Computed values

| compound | case | functional | remark | q(E_F = E_VBM), 4H-SiC [e] | equilibrium charge state at E_F = E_C in 4H-SiC [e] |
|---|---|---|---|---|---|
| interstitial H near the interface of nitrided SiO2 on 4H-SiC(11-20) | within amorphous SiO₂, 3.8 Å off interface 2, attached to 1 N in charge state q = +1, to 1 Si in charge state q = -1 | HISS | one site in one model; shallow levels aren't counted; its depth differs with its charge | 1 | -1 |